Relaxed structures from a DFT study of these cases:
- an O vacancy with added F near the interface of HfO2 on GaN(0001)
- an O vacancy near the interface of HfO2 on GaN(0001)

They can include metastable forms and reference structures, such as a clean host or a free molecule. Learned potentials proposed many of the starting structures, and made any amorphous part.

A periodic cell (FGa75H4Hf36N75O73, charge -1), relaxed in r2SCAN:
264
Lattice="11.4785 0 0 -0.4415 11.47 0 0.3635 -0.1144 23.3649" pbc="T T T"
N 6.744 0.408 0.126
N 8.935 2.567 0.071
N 5.805 3.34 0.08
N 2.585 3.942 0.149
N 4.913 6.355 0.102
N 1.839 7.018 0.114
N 10.255 7.863 0.104
N 0.589 1.574 0.201
N 10.962 4.702 0.2
N 7.005 8.626 0.201
N 4.171 9.329 0.2
N 0.981 10.236 0.162
N 3.664 0.959 0.325
N 8.016 5.631 0.284
N 9.334 10.916 0.359
Ga 4.388 4.544 0.705
Ga 0.567 8.411 0.701
Ga 8.82 9.065 0.724
Ga 2.794 10.57 0.738
Ga 8.492 0.823 0.823
Ga 10.721 2.881 0.816
Ga 7.566 3.777 0.778
Ga 1.272 5.258 0.776
Ga 9.835 6.108 0.842
Ga 5.846 10.066 0.831
Ga 5.393 1.594 0.866
Ga 2.263 2.183 0.916
Ga 6.633 6.853 0.932
Ga 3.553 7.577 0.854
Ga -0.33 11.362 1.01
N 4.459 4.555 2.713
N 0.522 8.372 2.714
N 8.891 9.119 2.731
N 2.743 10.652 2.75
N 8.479 0.747 2.783
N 5.381 1.521 2.802
N 2.281 2.234 2.845
N 10.684 2.98 2.792
N 7.588 3.799 2.758
N 1.369 5.3 2.756
N 9.785 6.09 2.793
N 6.674 6.841 2.843
N 3.588 7.6 2.797
N 5.834 9.957 2.794
N -0.368 11.401 2.906
Ga 6.715 0.253 3.426
Ga 3.62 0.954 3.412
Ga 8.911 2.522 3.42
Ga 5.807 3.316 3.387
Ga 2.709 4.044 3.392
Ga 11.097 4.784 3.399
Ga 8.026 5.574 3.427
Ga 4.896 6.317 3.414
Ga 1.809 7.085 3.389
Ga 10.236 7.882 3.386
Ga 7.138 8.648 3.406
Ga 4.065 9.396 3.388
Ga 0.997 10.12 3.417
Ga 9.318 10.892 3.422
Ga 0.513 1.733 3.47
N 5.816 3.292 5.346
N 6.712 0.222 5.371
N 3.615 0.971 5.362
N 0.511 1.747 5.41
N 8.911 2.514 5.383
N 2.719 4.047 5.358
N 11.104 4.801 5.369
N 8.023 5.577 5.381
N 4.921 6.335 5.366
N 1.827 7.094 5.358
N 10.229 7.87 5.357
N 7.142 8.631 5.366
N 4.058 9.385 5.354
N 0.969 10.141 5.376
N 9.337 10.907 5.375
Ga 8.473 0.721 6.01
Ga 5.384 1.496 5.968
Ga 2.292 2.253 5.984
Ga 10.673 3.03 6.031
Ga 7.581 3.79 5.995
Ga 4.487 4.555 5.987
Ga 1.39 5.314 6
Ga 9.794 6.088 6.004
Ga 6.687 6.853 6.001
Ga 3.594 7.609 5.992
Ga 0.509 8.364 6.012
Ga 8.902 9.13 6.02
Ga 5.818 9.902 5.994
Ga 2.736 10.656 5.992
Ga 11.109 11.418 5.992
N 11.551 -0.034 7.944
N 5.398 1.479 7.907
N 2.299 2.252 7.931
N 7.59 3.784 7.947
N 4.501 4.552 7.932
N 5.816 9.895 7.944
N 2.732 10.662 7.939
N 8.48 0.708 7.962
N 10.685 3.037 8.002
N 1.395 5.317 7.968
N 9.791 6.088 7.969
N 6.685 6.856 7.962
N 3.592 7.606 7.955
N 0.5 8.368 7.971
N 8.904 9.138 7.975
Ga 3.639 0.982 8.545
Ga 5.813 3.255 8.544
Ga 6.703 0.202 8.578
Ga 0.545 1.735 8.585
Ga 8.904 2.491 8.57
Ga 2.74 4.035 8.551
Ga 11.112 4.838 8.637
Ga 8.016 5.581 8.576
Ga 4.917 6.334 8.596
Ga 1.831 7.104 8.604
Ga 10.21 7.868 8.642
Ga 7.139 8.642 8.626
Ga 4.055 9.391 8.585
Ga 0.956 10.168 8.56
Ga 9.367 10.91 8.63
N 6.717 0.187 10.519
N 3.672 0.987 10.471
N 8.906 2.474 10.533
N 5.818 3.228 10.473
N 2.772 4.024 10.487
N 7.997 5.573 10.52
N 4.04 9.398 10.534
N 0.952 10.188 10.492
N 0.574 1.751 10.552
N 11.123 4.853 10.647
N 4.891 6.331 10.561
N 1.809 7.105 10.58
N 10.2 7.872 10.598
N 7.133 8.654 10.575
N 9.393 10.916 10.589
Ga 10.686 3.022 11.048
Ga 7.559 3.772 11.033
Ga 8.463 0.66 11.145
Ga 2.383 2.246 11.112
Ga 4.531 4.507 11.148
Ga 6.683 6.87 11.143
Ga 0.482 8.439 11.117
Ga 2.721 10.697 11.091
Ga 11.591 -0.033 11.242
Ga 5.421 1.463 11.2
Ga 1.487 5.272 11.16
Ga 3.577 7.638 11.181
Ga 5.786 9.918 11.232
Ga 9.716 6.112 11.296
Ga 8.89 9.146 11.341
O 10.601 2.82 12.895
O 7.513 3.671 12.891
H 8.854 9.248 12.89
O 2.52 10.992 12.875
O 8.346 0.618 13.049
O 5.457 1.172 13.011
O 2.514 2.325 12.984
O 4.798 4.182 12.964
O 2.102 5.299 12.958
O 6.433 6.859 12.975
O 3.396 7.875 13.05
O 0.632 8.642 12.98
O 0.333 0.092 13.106
O 9.255 6.271 13.058
O 5.659 9.898 13.081
Hf 0.707 1.965 13.936
Hf 8.822 2.477 13.878
Hf 1.552 7.077 13.909
Hf 6.469 5.074 14.096
Hf 3.929 0.785 14.186
Hf 5.14 8.028 14.158
Hf 1.191 10.217 14.34
Hf 3.384 4.391 14.404
Hf 6.807 11.126 14.534
O 4.724 6.025 14.595
O 11.434 6.018 14.662
O 8.94 4.138 15.008
Hf 9.413 6.249 15.002
O 6.75 9.076 15.02
O 1.45 3.492 15.072
O 1.867 0.871 15.157
O 3.012 10.494 15.227
O 10.429 1.873 15.338
O 7.674 1.736 15.42
O 3.992 2.509 15.395
O 2.431 6.006 15.448
O 1.347 8.352 15.468
O 5.563 0.3 15.599
O 7.412 6.299 15.55
O 5.972 4.095 15.782
O 11.258 10.245 15.764
O 4.176 8.36 15.928
O 8.437 10.823 15.906
O 9.652 8.006 16.205
Hf 0.711 4.986 16.295
Hf 10.653 0.238 16.68
Hf 6.027 2.208 16.688
Hf 7.796 8.945 16.688
O 9.958 5.323 16.828
Hf 2.526 2.157 16.926
Hf 9.379 3.21 16.86
Hf 4.113 10.262 16.946
Hf 3.014 7.14 17.115
Hf -0.018 8.647 17.143
O 2.489 4.262 17.184
O 4.603 5.834 17.333
O 6.101 10.058 17.319
Hf 6.638 5.478 17.427
O 0.837 1.253 17.538
O 7.545 3.503 17.541
O 11.363 3.639 17.542
O 0.703 6.634 17.493
O 3.552 0.55 17.632
O 6.96 7.501 17.872
O 2.052 8.977 17.888
O 9.781 1.525 18.025
O 4.419 2.766 18.102
O 10.613 10.248 18.156
F 4.378 8.255 18.35
O 6.299 1.036 18.368
O 8.2 9.648 18.686
Hf 3.75 4.615 18.802
Hf 10.354 5.706 18.819
O 8.391 5.796 18.831
O 2.819 6.443 19.148
O 10.373 7.723 19.092
O 4.279 10.482 19.089
Hf 11.555 2.337 19.178
O 5.81 4.86 19.257
Hf 6.426 10.674 19.251
O 2.012 3.108 19.363
Hf 4.484 1.104 19.575
O 10.171 3.828 19.647
Hf 7.925 7.624 19.703
Hf 2.933 8.967 19.75
Hf 9.672 10.526 19.951
O 11.522 0.547 20.171
O 6.4 8.948 20.404
O 8.471 0.254 20.48
O 5.651 2.547 20.7
O 2.335 10.524 20.71
O 1.318 7.924 20.756
O 5.881 0.162 20.872
O 3.799 4.662 20.963
O 9.024 8.784 21.001
O 2.952 1.499 21.127
Hf 6.174 4.443 21.148
O 1.123 5.112 21.147
O 10.005 5.995 21.058
O 4.002 7.876 21.112
O 6.897 6.5 21.155
O 11.634 2.736 21.324
O 8.003 3.559 21.296
Hf 2.554 6.405 21.329
Hf 10.834 7.881 21.306
O 11.101 9.933 21.336
Hf 2.108 3.328 21.479
Hf 1.409 -0.009 21.644
Hf 7.221 1.454 21.584
Hf 10.092 4.018 21.67
Hf 5.776 8.027 22.037
H 4.009 0.944 22.671
H 8.293 5.734 22.652
H 9.799 10.8 22.711

A periodic cell (FGa75H4Hf36N75O73, charge -1), relaxed in r2SCAN:
264
Lattice="11.4785 0 0 -0.4415 11.47 0 0.3635 -0.1144 23.3649" pbc="T T T"
N 6.721 0.448 0.107
N 8.95 2.628 0.148
N 5.761 3.441 0.129
N 10.25 7.892 0.079
N 0.99 10.285 0.1
N 0.593 1.683 0.221
N 2.573 4.04 0.166
N 10.968 4.739 0.231
N 4.817 6.443 0.203
N 6.972 8.663 0.21
N 4.128 9.376 0.212
N 3.657 1.033 0.338
N 7.991 5.668 0.299
N 1.822 7.067 0.308
N 9.335 10.968 0.298
Ga 8.807 9.103 0.648
Ga 0.523 8.473 0.715
Ga 2.784 10.644 0.75
Ga 8.485 0.871 0.806
Ga 7.538 3.823 0.807
Ga 4.363 4.623 0.766
Ga 9.822 6.142 0.825
Ga 5.823 10.101 0.826
Ga 5.389 1.674 0.856
Ga 2.257 2.26 0.932
Ga 10.73 2.946 0.877
Ga 1.232 5.275 0.878
Ga 6.608 6.897 0.941
Ga -0.325 11.454 0.935
Ga 3.543 7.677 0.987
N 0.499 8.442 2.726
N 8.876 9.178 2.694
N 8.468 0.796 2.767
N 5.377 1.58 2.799
N 10.673 3.039 2.841
N 7.573 3.853 2.781
N 4.44 4.619 2.765
N 1.349 5.351 2.828
N 9.77 6.145 2.794
N 5.814 10.015 2.794
N 2.726 10.716 2.753
N 0.065 -0.01 2.855
N 2.277 2.301 2.864
N 6.657 6.895 2.856
N 3.572 7.676 2.895
Ga 6.708 0.308 3.42
Ga 3.615 1.019 3.412
Ga 8.896 2.569 3.423
Ga 5.793 3.372 3.402
Ga 2.697 4.101 3.437
Ga 11.067 4.843 3.437
Ga 8.015 5.632 3.431
Ga 1.778 7.152 3.418
Ga 10.209 7.942 3.375
Ga 7.131 8.709 3.391
Ga 4.053 9.478 3.422
Ga 0.974 10.19 3.413
Ga 9.315 10.943 3.391
Ga 0.506 1.779 3.469
Ga 4.89 6.379 3.452
N 6.707 0.279 5.37
N 3.611 1.03 5.364
N 0.503 1.797 5.412
N 8.901 2.566 5.386
N 5.809 3.348 5.36
N 2.709 4.105 5.391
N 11.087 4.858 5.399
N 8.013 5.635 5.387
N 4.915 6.395 5.397
N 1.808 7.154 5.38
N 10.214 7.929 5.354
N 7.135 8.691 5.361
N 4.05 9.455 5.377
N 0.958 10.203 5.375
N 9.332 10.965 5.356
Ga 11.539 0.003 5.992
Ga 8.471 0.775 6.005
Ga 5.38 1.552 5.971
Ga 2.282 2.306 5.984
Ga 10.662 3.078 6.036
Ga 7.579 3.846 5.997
Ga 4.481 4.611 5.999
Ga 1.375 5.374 6.014
Ga 9.779 6.151 6.012
Ga 6.685 6.915 6.007
Ga 3.581 7.672 5.992
Ga 0.491 8.427 6.012
Ga 8.894 9.192 6.012
Ga 5.816 9.962 5.997
Ga 2.723 10.719 5.998
N 11.546 0.018 7.944
N 5.395 1.54 7.912
N 2.29 2.308 7.926
N 7.597 3.842 7.948
N 4.497 4.609 7.94
N 5.812 9.952 7.95
N 2.726 10.72 7.943
N 8.481 0.765 7.961
N 10.678 3.083 8.01
N 1.384 5.373 7.978
N 9.782 6.148 7.974
N 6.686 6.915 7.971
N 3.582 7.668 7.951
N 0.492 8.426 7.97
N 8.901 9.198 7.973
Ga 3.629 1.043 8.534
Ga 5.822 3.321 8.535
Ga 2.732 4.088 8.54
Ga 6.706 0.262 8.567
Ga 0.545 1.783 8.584
Ga 8.897 2.547 8.585
Ga 11.097 4.888 8.63
Ga 8.014 5.634 8.584
Ga 4.907 6.399 8.58
Ga 1.825 7.163 8.598
Ga 10.206 7.926 8.64
Ga 7.14 8.702 8.623
Ga 4.048 9.444 8.583
Ga 0.951 10.221 8.559
Ga 9.365 10.968 8.632
N 6.722 0.257 10.509
N 3.659 1.052 10.456
N 0.586 1.789 10.547
N 5.838 3.31 10.461
N 2.764 4.082 10.473
N 8.001 5.629 10.535
N 4.88 6.398 10.537
N 4.038 9.444 10.536
N 0.96 10.231 10.489
N 8.9 2.53 10.56
N 11.103 4.896 10.634
N 1.806 7.155 10.571
N 10.204 7.924 10.595
N 7.134 8.713 10.578
N 9.396 10.974 10.593
Ga 10.7 3.059 11.041
Ga 5.412 1.545 11.139
Ga 2.38 2.31 11.123
Ga 7.565 3.837 11.087
Ga 4.529 4.575 11.095
Ga 1.459 5.324 11.116
Ga 6.673 6.919 11.104
Ga 0.488 8.486 11.117
Ga 2.727 10.758 11.073
Ga 11.604 0.006 11.244
Ga 8.465 0.711 11.16
Ga 3.561 7.683 11.204
Ga 5.787 9.994 11.192
Ga 9.72 6.17 11.301
Ga 8.9 9.2 11.34
O 5.419 1.371 12.936
O 10.667 2.779 12.872
O 4.757 4.284 12.918
O 1.965 5.303 12.936
O 6.376 6.877 12.936
H 8.897 9.291 12.882
O 2.579 11.051 12.859
O 2.513 2.458 13.002
O 7.565 3.768 12.966
O 0.666 8.656 12.983
O 0.406 0.053 13.101
O 8.379 0.651 13.079
O 9.34 6.315 13.084
O 3.418 7.84 13.092
O 5.63 10.026 13.052
Hf 8.895 2.528 13.869
Hf 1.463 7.065 13.942
Hf 0.691 1.881 13.993
Hf 5.301 8.231 13.969
Hf 4.041 0.794 14.157
Hf 3.229 4.275 14.244
Hf 6.352 5.101 14.152
Hf 1.317 10.194 14.36
Hf 7.049 11.152 14.661
O 4.623 5.937 14.76
O 11.434 6 14.831
O 7.05 9.108 14.792
O 9.344 4.077 15.023
Hf 9.392 6.159 15.021
O 2.037 0.816 15.127
O 3.232 10.372 15.133
O 1.44 3.395 15.154
O 10.523 1.728 15.273
O 4.054 2.557 15.382
O 2.392 5.925 15.432
O 7.372 6.375 15.447
O 5.69 0.407 15.534
O 7.912 1.751 15.547
O 1.401 8.328 15.488
O 6.369 3.96 15.763
O -0.078 10.248 15.779
O 4.846 8.335 15.9
O 8.572 10.738 15.928
O 9.611 7.907 16.185
Hf 0.805 4.94 16.414
Hf 3.766 6.824 16.619
Hf 7.782 8.729 16.627
Hf 10.708 0.165 16.681
Hf 5.988 2.192 16.777
Hf 2.603 2.113 16.928
Hf 9.226 3.03 16.88
Hf 4.326 10.373 16.86
O 9.092 5.205 17.096
Hf -0.05 8.551 17.13
O 6.309 10.088 17.149
O 2.507 4.219 17.245
O 4.941 5.459 17.266
F 3.058 8.746 17.353
O 0.866 1.334 17.516
O 11.121 3.764 17.541
Hf 6.981 5.286 17.594
O 0.171 6.444 17.56
O 3.542 0.403 17.655
O 7.478 3.177 17.816
O 7.012 7.354 17.936
O 9.827 1.45 18.032
O 4.38 2.693 18.098
O 10.441 10.191 18.088
O 6.107 0.788 18.333
O 1.068 8.873 18.648
O 3.15 6.607 18.65
O 8.185 9.47 18.706
Hf 3.795 4.6 18.849
Hf 10.16 5.526 18.839
O 4.418 9.965 18.908
Hf 11.525 2.31 19.185
O 10.067 7.543 19.25
Hf 6.449 10.497 19.197
O 5.831 4.703 19.293
O 8.201 5.62 19.307
O 1.981 3.099 19.396
Hf 2.781 8.68 19.52
Hf 4.369 0.792 19.671
O 10.04 3.661 19.692
Hf 7.931 7.573 19.829
Hf 9.681 10.422 19.927
O 11.501 0.53 20.201
O 8.423 0.136 20.4
O 2.537 10.546 20.427
O 6.421 8.874 20.457
O 5.82 -0.074 20.823
O 5.558 2.356 20.755
O 3.907 4.651 20.982
O 4.013 7.741 21
O 1.446 7.757 20.964
O 2.908 1.437 21.131
O 1.361 5.141 21.094
O 9.049 8.786 21.133
O 11.252 9.793 21.141
Hf 6.154 4.32 21.168
O 10.115 5.829 21.165
Hf 10.876 7.76 21.247
O 11.615 2.788 21.326
O 7.937 3.331 21.321
O 6.795 6.427 21.324
Hf 7.152 1.289 21.496
Hf 2.07 3.313 21.494
Hf 1.091 11.281 21.494
Hf 9.985 3.89 21.718
Hf 2.705 6.381 21.714
Hf 5.7 8.006 22.06
H 9.768 10.893 22.649
H 3.978 1.028 22.686
H 8.243 5.765 22.668

A periodic cell (FGa75H4Hf36N75O73, charge -1), relaxed in HSE06:
264
Lattice="11.4785 0 0 -0.4415 11.47 0 0.3635 -0.1144 23.3649" pbc="T T T"
N 6.741 0.42 0.135
N 8.938 2.578 0.089
N 5.802 3.353 0.091
N 4.907 6.374 0.122
N 1.838 7.028 0.131
N 10.25 7.872 0.114
N 0.585 1.583 0.223
N 2.586 3.952 0.164
N 10.959 4.708 0.217
N 7 8.636 0.214
N 4.168 9.339 0.218
N 0.979 10.247 0.168
N 3.661 0.97 0.341
N 8.011 5.64 0.295
N 9.334 10.924 0.373
Ga 4.387 4.558 0.716
Ga 0.563 8.42 0.708
Ga 8.818 9.075 0.736
Ga 8.491 0.832 0.832
Ga 10.722 2.89 0.836
Ga 7.564 3.786 0.785
Ga 1.27 5.266 0.784
Ga 9.831 6.116 0.85
Ga 5.843 10.075 0.844
Ga 2.79 10.583 0.751
Ga 5.39 1.606 0.875
Ga 2.26 2.191 0.93
Ga 6.631 6.863 0.944
Ga 3.548 7.591 0.871
Ga -0.331 11.371 1.021
N 4.457 4.566 2.723
N 0.518 8.382 2.721
N 8.887 9.129 2.741
N 8.476 0.757 2.791
N 5.379 1.532 2.811
N 10.681 2.99 2.807
N 7.584 3.809 2.765
N 1.365 5.31 2.764
N 9.781 6.1 2.8
N 3.584 7.611 2.811
N 5.831 9.968 2.804
N 2.739 10.662 2.76
N 2.278 2.244 2.858
N 6.671 6.851 2.853
N -0.37 11.41 2.916
Ga 6.713 0.264 3.432
Ga 3.617 0.965 3.418
Ga 8.907 2.532 3.426
Ga 5.804 3.327 3.393
Ga 2.706 4.055 3.398
Ga 11.094 4.795 3.405
Ga 8.023 5.584 3.433
Ga 4.893 6.328 3.421
Ga 1.805 7.095 3.395
Ga 10.232 7.891 3.391
Ga 7.134 8.659 3.413
Ga 4.062 9.407 3.395
Ga 0.994 10.13 3.424
Ga 9.315 10.903 3.428
Ga 0.511 1.741 3.478
N 6.708 0.232 5.376
N 3.613 0.981 5.368
N 0.508 1.757 5.416
N 8.907 2.524 5.388
N 5.813 3.302 5.351
N 2.716 4.058 5.363
N 11.101 4.812 5.374
N 8.02 5.587 5.385
N 4.918 6.345 5.372
N 1.823 7.104 5.363
N 10.225 7.88 5.361
N 7.139 8.641 5.371
N 4.055 9.396 5.359
N 0.966 10.151 5.382
N 9.333 10.918 5.379
Ga 8.47 0.731 6.012
Ga 5.381 1.507 5.971
Ga 2.289 2.263 5.984
Ga 10.669 3.04 6.032
Ga 7.578 3.8 5.998
Ga 4.484 4.565 5.989
Ga 1.386 5.325 6.001
Ga 9.79 6.099 6.006
Ga 6.684 6.863 6.003
Ga 3.591 7.619 5.993
Ga 0.505 8.375 6.013
Ga 8.899 9.141 6.021
Ga 5.815 9.913 5.996
Ga 2.733 10.666 5.994
Ga 11.106 11.427 5.993
N 11.547 -0.024 7.944
N 5.394 1.49 7.909
N 2.295 2.263 7.931
N 7.587 3.795 7.949
N 4.497 4.563 7.934
N 5.812 9.905 7.945
N 2.729 10.672 7.94
N 8.476 0.719 7.963
N 10.68 3.047 8.003
N 1.39 5.328 7.968
N 9.786 6.098 7.969
N 6.683 6.866 7.963
N 3.589 7.617 7.955
N 0.498 8.379 7.97
N 8.901 9.148 7.975
Ga 3.635 0.993 8.541
Ga 5.81 3.265 8.543
Ga 2.736 4.046 8.546
Ga 6.699 0.212 8.576
Ga 0.541 1.745 8.58
Ga 8.899 2.502 8.569
Ga 11.107 4.847 8.634
Ga 8.013 5.591 8.576
Ga 4.914 6.345 8.592
Ga 1.828 7.115 8.598
Ga 10.207 7.878 8.636
Ga 7.135 8.652 8.622
Ga 4.051 9.401 8.584
Ga 0.953 10.178 8.557
Ga 9.364 10.921 8.625
N 6.713 0.195 10.516
N 3.664 0.999 10.467
N 0.571 1.762 10.545
N 8.9 2.484 10.532
N 5.816 3.239 10.47
N 2.766 4.036 10.48
N 7.993 5.583 10.52
N 4.036 9.409 10.533
N 0.949 10.199 10.488
N 11.117 4.861 10.64
N 4.887 6.342 10.555
N 1.806 7.115 10.572
N 10.2 7.882 10.59
N 7.128 8.662 10.57
N 9.39 10.929 10.584
Ga 10.681 3.03 11.042
Ga 7.556 3.783 11.035
Ga 8.459 0.669 11.14
Ga 2.376 2.259 11.105
Ga 4.526 4.517 11.133
Ga 1.48 5.285 11.147
Ga 6.678 6.88 11.14
Ga 0.482 8.449 11.11
Ga 2.717 10.71 11.087
Ga 11.589 -0.021 11.235
Ga 5.415 1.472 11.19
Ga 3.572 7.648 11.175
Ga 5.784 9.926 11.228
Ga 9.714 6.124 11.289
Ga 8.888 9.156 11.325
O 10.598 2.811 12.886
O 7.514 3.687 12.896
H 8.853 9.258 12.879
O 2.516 11.007 12.871
O 8.34 0.625 13.044
O 5.442 1.18 12.998
O 2.497 2.35 12.978
O 4.781 4.196 12.952
O 2.077 5.311 12.951
O 6.424 6.862 12.973
O 3.397 7.873 13.044
O 0.643 8.648 12.971
O 0.335 0.102 13.099
O 9.277 6.284 13.054
O 5.664 9.899 13.079
Hf 0.701 1.971 13.935
Hf 8.82 2.483 13.874
Hf 1.55 7.088 13.913
Hf 6.441 5.077 14.092
Hf 3.927 0.794 14.182
Hf 5.137 8.035 14.154
Hf 1.189 10.23 14.332
Hf 3.357 4.395 14.379
Hf 6.81 11.131 14.53
O 4.71 6.026 14.591
O 11.436 6.032 14.678
O 8.986 4.132 15.005
Hf 9.414 6.25 14.997
O 6.746 9.083 15.024
O 1.87 0.878 15.146
O 1.444 3.494 15.084
O 3.012 10.504 15.218
O 10.43 1.871 15.334
O 7.671 1.739 15.409
O 3.983 2.521 15.384
O 2.425 6.004 15.447
O 7.413 6.274 15.535
O 1.338 8.367 15.459
O 5.562 0.31 15.591
O 5.974 4.093 15.784
O 11.263 10.256 15.765
O 4.169 8.366 15.925
O 8.436 10.83 15.906
O 9.645 8.012 16.2
Hf 0.71 4.997 16.305
Hf 10.661 0.244 16.685
Hf 6.032 2.213 16.686
Hf 7.797 8.965 16.692
O 9.95 5.335 16.837
Hf 2.532 2.169 16.917
Hf 9.388 3.216 16.855
Hf 4.106 10.272 16.939
Hf 3.021 7.138 17.116
Hf -0.02 8.647 17.13
O 2.476 4.267 17.2
O 4.602 5.832 17.342
O 6.094 10.064 17.32
Hf 6.639 5.473 17.422
O 0.839 1.273 17.536
O 7.551 3.501 17.531
O 0.712 6.646 17.487
O 3.553 0.558 17.622
O 11.352 3.663 17.565
O 6.975 7.495 17.855
O 2.053 8.969 17.881
O 9.791 1.538 18.019
O 4.414 2.769 18.093
O 10.598 10.244 18.15
O 6.282 1.034 18.37
F 4.372 8.256 18.351
O 8.185 9.643 18.693
Hf 3.749 4.617 18.808
Hf 10.335 5.7 18.832
O 8.378 5.791 18.853
O 10.374 7.711 19.1
O 4.266 10.484 19.086
Hf 11.559 2.341 19.185
O 2.825 6.447 19.159
O 5.811 4.848 19.251
Hf 6.409 10.668 19.257
O 2.026 3.102 19.381
Hf 4.482 1.106 19.565
O 10.176 3.824 19.67
Hf 7.901 7.625 19.704
Hf 2.92 8.963 19.746
Hf 9.661 10.521 19.951
O 11.497 0.55 20.175
O 6.389 8.942 20.41
O 8.456 0.243 20.478
O 5.648 2.543 20.705
O 2.277 10.525 20.657
O 1.314 7.915 20.77
O 5.872 0.162 20.866
O 3.812 4.667 20.969
O 9.015 8.771 20.992
O 2.948 1.483 21.15
Hf 6.182 4.436 21.139
O 10.024 5.984 21.071
O 3.991 7.896 21.131
O 1.149 5.104 21.183
O 6.879 6.501 21.165
O 11.649 2.734 21.332
O 8.003 3.542 21.309
Hf 2.562 6.411 21.344
Hf 10.826 7.88 21.308
O 11.077 9.937 21.345
Hf 2.124 3.327 21.488
Hf 1.395 -0.006 21.641
Hf 7.212 1.448 21.582
Hf 10.103 4.009 21.689
Hf 5.767 8.03 22.053
H 3.995 0.959 22.689
H 8.288 5.741 22.665
H 9.805 10.799 22.729
